When an In atom (with a share of the trapped electrons; neighbours O at 2.14, 2.18, 2.19 and 2.19 Å; nearest metal Ga at 2.64 Å; 2.55 Å from the defect) at an O vacancy holding one H (charge -1; as H on metal; the missing O was bonded to 1 In, 1 Ga and 2 Zn; nearest metals Zn at 1.7 Å, Ga at 2.0 Å, Zn at 2.3 Å, In at 2.5 Å and Zn at 3.2 Å) in InGaZnO4 (amorphous, low density, 4.75 g/cm³) is calculated with LAK ΔSCF on r²SCAN geometries (remark: not checked against measurements; a learned potential made the glass; it may ionize in a larger cell; metals trap two of the electrons, and in HSE06 such forms are almost never as stable as charge +1; without the cell's charged background, about 0.2 eV higher per unit of positive charge), the In 3d XPS binding energy shift vs. the mean over In atoms in the defect-free film is -1.00 eV.